According to r²SCAN, La<sub>2</sub>Ni<sub>2</sub>I (lanthanum nickel iodide) in Ama2, orthorhombic has a minimum over directions of the r2SCAN phonon-limited resistivity ρ at 300 K of 98.28 μΩ cm, a maximum-to-minimum directional resistivity ratio from the r²SCAN functional of 11.02, a r2SCAN electron-phonon resistivity at 77 K in the Ziman approximation of 31.16 μΩ cm, a temperature coefficient of the phonon-limited resistivity at 300 K in r2SCAN of 0.347 % per K, a Drude relaxation time at 300 K (r2SCAN) of 9.9 fs and a plasma energy ħω_p (r2SCAN) of 1.79 eV. According to r²SCAN, LuNiOsSi<sub>2</sub> (lutetium nickel osmium silicide) in I-4m2, tetragonal has a minimum over directions of the r2SCAN phonon-limited resistivity ρ at 300 K of 12.61 μΩ cm. At the r²SCAN level, BaIr<sub>2</sub>B<sub>2</sub> (barium iridium boride) in I4/mmm, tetragonal shows a minimum over directions of the r2SCAN phonon-limited resistivity ρ at 300 K of 23.50 μΩ cm, a maximum-to-minimum directional resistivity ratio from the r²SCAN functional of 1.86, a r2SCAN electron-phonon resistivity at 77 K in the Ziman approximation of 3.26 μΩ cm, a temperature coefficient of the phonon-limited resistivity at 300 K in r2SCAN of 0.423 % per K, a Drude relaxation time at 300 K (r2SCAN) of 16.8 fs and a plasma energy ħω_p (r2SCAN) of 3.24 eV. At the r²SCAN level, CaNbB<sub>4</sub> (calcium niobium boride) in P6/mmm, hexagonal shows a minimum over directions of the r2SCAN phonon-limited resistivity ρ at 300 K of 18.44 μΩ cm, a maximum-to-minimum directional resistivity ratio from the r²SCAN functional of 5.49, a r2SCAN electron-phonon resistivity at 77 K in the Ziman approximation of 1.45 μΩ cm, a temperature coefficient of the phonon-limited resistivity at 300 K in r2SCAN of 0.496 % per K, a Drude relaxation time at 300 K (r2SCAN) of 8.7 fs and a plasma energy ħω_p (r2SCAN) of 4.71 eV. At the r²SCAN level, As3 Si1 Zr2 in P-4m2, tetragonal shows a minimum over directions of the r2SCAN phonon-limited resistivity ρ at 300 K of 22.57 μΩ cm, a maximum-to-minimum directional resistivity ratio from the r²SCAN functional of 6.56, a r2SCAN electron-phonon resistivity at 77 K in the Ziman approximation of 4.36 μΩ cm, a temperature coefficient of the phonon-limited resistivity at 300 K in r2SCAN of 0.371 % per K, a Drude transport lifetime τ<sub>tr</sub> at T = 300 K of 10.7 fs and a plasma energy ħω_p (r2SCAN) of 3.80 eV. According to r²SCAN, As1 Hf1 Sc1 Te2 in R3m, rhombohedral has a minimum over directions of the r2SCAN phonon-limited resistivity ρ at 300 K of 55.10 μΩ cm, a maximum-to-minimum directional resistivity ratio from the r²SCAN functional of 2.66, a r2SCAN electron-phonon resistivity at 77 K in the Ziman approximation of 11.46 μΩ cm, a temperature coefficient of the phonon-limited resistivity at 300 K in r2SCAN of 0.36 % per K, a Drude relaxation time at 300 K (r2SCAN) of 14.4 fs and a plasma energy ħω_p (r2SCAN) of 2.21 eV. According to r²SCAN, Ga1 Ge1 Hf2 Te2 in P-4m2, tetragonal has a minimum over directions of the r2SCAN phonon-limited resistivity ρ at 300 K of 15.27 μΩ cm, a maximum-to-minimum directional resistivity ratio from the r²SCAN functional of 5.65, a r2SCAN electron-phonon resistivity at 77 K in the Ziman approximation of 3.39 μΩ cm, a temperature coefficient of the phonon-limited resistivity at 300 K in r2SCAN of 0.358 % per K, a Drude relaxation time at 300 K (r2SCAN) of 16.9 fs and a plasma energy ħω_p (r2SCAN) of 3.71 eV. At the r²SCAN level, Mg2Rh in I4/mmm shows a minimum over directions of the r2SCAN phonon-limited resistivity ρ at 300 K of 4.96 μΩ cm, a maximum-to-minimum directional resistivity ratio from the r²SCAN functional of 1.4, an electron-phonon resistivity at 77 K in the Ziman approximation of 0.94 μΩ cm, a temperature coefficient of the phonon-limited resistivity at 300 K in r2SCAN of 0.37 % per K, a Drude relaxation time at 300 K (r2SCAN) of 25.8 fs and a plasma energy ħω_p (r2SCAN) of 5.56 eV. According to r²SCAN, LaI<sub>2</sub> (lanthanum iodide) in I4/mmm, tetragonal has a minimum over directions of the r2SCAN phonon-limited resistivity ρ at 300 K of 44.82 μΩ cm, a maximum-to-minimum directional resistivity ratio from the r²SCAN functional of 24.31, an electron-phonon resistivity at 77 K in the Ziman approximation of 13.95 μΩ cm, a temperature coefficient of the phonon-limited resistivity at 300 K in r2SCAN of 0.34 % per K, a Drude relaxation time at 300 K (r2SCAN) of 13.4 fs and a plasma energy ħω_p (r2SCAN) of 2.35 eV. According to r²SCAN, LaPt<sub>5</sub> intermetallic in P6/mmm, hexagonal has a minimum over directions of the r2SCAN phonon-limited resistivity ρ at 300 K of 14.43 μΩ cm, a maximum-to-minimum directional resistivity ratio from the r²SCAN functional of 2.14, a r2SCAN electron-phonon resistivity at 77 K in the Ziman approximation of 4.65 μΩ cm, a temperature coefficient of the phonon-limited resistivity at 300 K in r2SCAN of 0.34 % per K, a Drude transport lifetime τ<sub>tr</sub> at T = 300 K of 8.8 fs and a plasma energy ħω_p (r2SCAN) of 4.99 eV. At the r²SCAN level, CsRuHgAs (cesium ruthenium mercury arsenide) in P4/nmm, tetragonal shows a minimum over directions of the r2SCAN phonon-limited resistivity ρ at 300 K of 30.53 μΩ cm, a maximum-to-minimum directional resistivity ratio from the r²SCAN functional of 93.08, a r2SCAN electron-phonon resistivity at 77 K in the Ziman approximation of 10.59 μΩ cm, a temperature coefficient of the phonon-limited resistivity at 300 K in r2SCAN of 0.34 % per K, a Drude relaxation time at 300 K (r2SCAN) of 10.6 fs and a plasma energy ħω_p (r2SCAN) of 3.18 eV. At the r²SCAN level, HoScB4 in Pmmm shows a minimum over directions of the r2SCAN phonon-limited resistivity ρ at 300 K of 12.57 μΩ cm, a maximum-to-minimum directional resistivity ratio from the r²SCAN functional of 1.19, a r2SCAN electron-phonon resistivity at 77 K in the Ziman approximation of 0.81 μΩ cm, a phonon-limited temperature coefficient of resistivity α (300 K) of 0.506 % per K, a Drude relaxation time at 300 K (r2SCAN) of 14.1 fs and a plasma energy ħω_p (r2SCAN) of 5.03 eV. At the r²SCAN level, Pt<sub>2</sub>Ga intermetallic in Fm-3m, cubic shows a minimum over directions of the r2SCAN phonon-limited resistivity ρ at 300 K of 4.00 μΩ cm, a maximum-to-minimum directional resistivity ratio from the r²SCAN functional of 1, a r2SCAN electron-phonon resistivity at 77 K in the Ziman approximation of 0.80 μΩ cm, a temperature coefficient of the phonon-limited resistivity at 300 K in r2SCAN of 0.35 % per K, a Drude transport lifetime τ<sub>tr</sub> at T = 300 K of 23.3 fs and a plasma energy ħω_p (r2SCAN) of 7.24 eV. At the r²SCAN level, Li3Pd4Pb in I4/mmm shows a minimum over directions of the r2SCAN phonon-limited resistivity ρ at 300 K of 9.47 μΩ cm. At the r²SCAN level, Y<sub>3</sub>CdO (yttrium cadmium oxide) in Pm-3m, cubic shows a minimum over directions of the r2SCAN phonon-limited resistivity ρ at 300 K of 26.15 μΩ cm, a maximum-to-minimum directional resistivity ratio from the r²SCAN functional of 1, a r2SCAN electron-phonon resistivity at 77 K in the Ziman approximation of 3.58 μΩ cm, a temperature coefficient of the phonon-limited resistivity at 300 K in r2SCAN of 0.38 % per K, a Drude relaxation time at 300 K (r2SCAN) of 19.6 fs and a plasma energy ħω_p (r2SCAN) of 3.09 eV. According to r²SCAN, Pt<sub>2</sub>CuZn intermetallic in Fm-3m, cubic has a minimum over directions of the r2SCAN phonon-limited resistivity ρ at 300 K of 2.51 μΩ cm, a maximum-to-minimum directional resistivity ratio from the r²SCAN functional of 1, a r2SCAN electron-phonon resistivity at 77 K in the Ziman approximation of 0.48 μΩ cm, a temperature coefficient of the phonon-limited resistivity at 300 K in r2SCAN of 0.351 % per K, a Drude relaxation time at 300 K (r2SCAN) of 55.8 fs and a plasma energy ħω_p (r2SCAN) of 5.91 eV. At the r²SCAN level, ZrTa<sub>2</sub>Tc<sub>2</sub>Os intermetallic in P-3m1, trigonal shows a minimum over directions of the r2SCAN phonon-limited resistivity ρ at 300 K of 4.56 μΩ cm, a maximum-to-minimum directional resistivity ratio from the r²SCAN functional of 1.01, a r2SCAN electron-phonon resistivity at 77 K in the Ziman approximation of 0.58 μΩ cm, a temperature coefficient of the phonon-limited resistivity at 300 K in r2SCAN of 0.374 % per K, a Drude relaxation time at 300 K (r2SCAN) of 40.2 fs and a plasma energy ħω_p (r2SCAN) of 5.16 eV. At the r²SCAN level, LuTe (lutetium telluride) in P6<sub>3</sub>/mmc, hexagonal shows a minimum over directions of the r2SCAN phonon-limited resistivity ρ at 300 K of 39.79 μΩ cm, a maximum-to-minimum directional resistivity ratio from the r²SCAN functional of 1.56, a r2SCAN electron-phonon resistivity at 77 K in the Ziman approximation of 11.42 μΩ cm, a temperature coefficient of the phonon-limited resistivity at 300 K in r2SCAN of 0.34 % per K, a Drude relaxation time at 300 K (r2SCAN) of 7.2 fs and a plasma energy ħω_p (r2SCAN) of 3.60 eV. At the r²SCAN level, BaRh in Cmcm shows a minimum over directions of the r2SCAN phonon-limited resistivity ρ at 300 K of 13.49 μΩ cm. According to r²SCAN, Hf<sub>3</sub>Te<sub>2</sub> (hafnium telluride) in I4/mmm, tetragonal has a minimum over directions of the r2SCAN phonon-limited resistivity ρ at 300 K of 42.70 μΩ cm. At the r²SCAN level, YbCuGe (ytterbium copper germanide) in P6<sub>3</sub>/mmc, hexagonal shows a minimum over directions of the r2SCAN phonon-limited resistivity ρ at 300 K of 27.39 μΩ cm, a maximum-to-minimum directional resistivity ratio from the r²SCAN functional of 1.61, a r2SCAN electron-phonon resistivity at 77 K in the Ziman approximation of 6.43 μΩ cm, a temperature coefficient of the phonon-limited resistivity at 300 K in r2SCAN of 0.346 % per K, a Drude relaxation time at 300 K (r2SCAN) of 10.3 fs and a plasma energy ħω_p (r2SCAN) of 3.89 eV. According to r²SCAN, B2 ScCu has a minimum over directions of the r2SCAN phonon-limited resistivity ρ at 300 K of 23.16 μΩ cm, a maximum-to-minimum directional resistivity ratio from the r²SCAN functional of 1, a r2SCAN electron-phonon resistivity at 77 K in the Ziman approximation of 4.62 μΩ cm, a phonon-limited temperature coefficient of resistivity α (300 K) of 0.349 % per K, a Drude relaxation time at 300 K (r2SCAN) of 6.9 fs and a plasma energy ħω_p (r2SCAN) of 5.54 eV. At the r²SCAN level, Pd<sub>3</sub>BeH (palladium beryllium hydride) in P4/mmm, tetragonal shows a minimum over directions of the r2SCAN phonon-limited resistivity ρ at 300 K of 13.45 μΩ cm. At the r²SCAN level, V6IrSi in Pm-3 shows a minimum over directions of the r2SCAN phonon-limited resistivity ρ at 300 K of 91.10 μΩ cm. At the r²SCAN level, B2 ThTe shows a minimum over directions of the r2SCAN phonon-limited resistivity ρ at 300 K of 8.54 μΩ cm, a maximum-to-minimum directional resistivity ratio from the r²SCAN functional of 1, a r2SCAN electron-phonon resistivity at 77 K in the Ziman approximation of 1.68 μΩ cm, a temperature coefficient of the phonon-limited resistivity at 300 K in r2SCAN of 0.346 % per K, a Drude relaxation time at 300 K (r2SCAN) of 30.9 fs and a plasma energy ħω_p (r2SCAN) of 4.31 eV. At the r²SCAN level, YAlSi in Cmcm shows a minimum over directions of the r2SCAN phonon-limited resistivity ρ at 300 K of 11.38 μΩ cm, a maximum-to-minimum directional resistivity ratio from the r²SCAN functional of 2.61, a r2SCAN electron-phonon resistivity at 77 K in the Ziman approximation of 1.64 μΩ cm, a temperature coefficient of the phonon-limited resistivity at 300 K in r2SCAN of 0.392 % per K, a Drude relaxation time at 300 K (r2SCAN) of 16.6 fs and a plasma energy ħω_p (r2SCAN) of 4.33 eV. According to r²SCAN, L21 ScPd<sub>2</sub>In has a minimum over directions of the r2SCAN phonon-limited resistivity ρ at 300 K of 16.92 μΩ cm, a maximum-to-minimum directional resistivity ratio from the r²SCAN functional of 1, a r2SCAN electron-phonon resistivity at 77 K in the Ziman approximation of 3.62 μΩ cm, a temperature coefficient of the phonon-limited resistivity at 300 K in r2SCAN of 0.34 % per K, a Drude transport lifetime τ<sub>tr</sub> at T = 300 K of 8.3 fs and a plasma energy ħω_p (r2SCAN) of 5.90 eV. At the r²SCAN level, YbGaSn intermetallic in P6<sub>3</sub>/mmc, hexagonal shows a minimum over directions of the r2SCAN phonon-limited resistivity ρ at 300 K of 28.34 μΩ cm, a maximum-to-minimum directional resistivity ratio from the r²SCAN functional of 1.98, a r2SCAN electron-phonon resistivity at 77 K in the Ziman approximation of 6.77 μΩ cm, a temperature coefficient of the phonon-limited resistivity at 300 K in r2SCAN of 0.347 % per K, a Drude relaxation time at 300 K (r2SCAN) of 32.7 fs and a plasma energy ħω_p (r2SCAN) of 2.10 eV. According to r²SCAN, ThBi intermetallic in Fm-3m, cubic has a minimum over directions of the r2SCAN phonon-limited resistivity ρ at 300 K of 32.11 μΩ cm, a maximum-to-minimum directional resistivity ratio from the r²SCAN functional of 1, a r2SCAN electron-phonon resistivity at 77 K in the Ziman approximation of 7.37 μΩ cm, a temperature coefficient of the phonon-limited resistivity at 300 K in r2SCAN of 0.34 % per K, a Drude relaxation time at 300 K (r2SCAN) of 7.3 fs and a plasma energy ħω_p (r2SCAN) of 4.55 eV. According to r²SCAN, D022 HfAl3 in I4/mmm has a minimum over directions of the r2SCAN phonon-limited resistivity ρ at 300 K of 9.21 μΩ cm, a maximum-to-minimum directional resistivity ratio from the r²SCAN functional of 1.09, a r2SCAN electron-phonon resistivity at 77 K in the Ziman approximation of 1.05 μΩ cm, a temperature coefficient of the phonon-limited resistivity at 300 K in r2SCAN of 0.393 % per K, a Drude relaxation time at 300 K (r2SCAN) of 20.6 fs and a plasma energy ħω_p (r2SCAN) of 5.01 eV. According to r²SCAN, TaVRe2 in Fm-3m has a minimum over directions of the r2SCAN phonon-limited resistivity ρ at 300 K of 11.83 μΩ cm, a maximum-to-minimum directional resistivity ratio from the r²SCAN functional of 1, a r2SCAN electron-phonon resistivity at 77 K in the Ziman approximation of 1.45 μΩ cm, a temperature coefficient of the phonon-limited resistivity at 300 K in r2SCAN of 0.377 % per K, a Drude relaxation time at 300 K (r2SCAN) of 29.0 fs and a plasma energy ħω_p (r2SCAN) of 3.78 eV. At the r²SCAN level, Zr<sub>2</sub>ZnH<sub>2</sub> (zirconium zinc hydride) in I4/mmm, tetragonal shows a minimum over directions of the r2SCAN phonon-limited resistivity ρ at 300 K of 40.58 μΩ cm.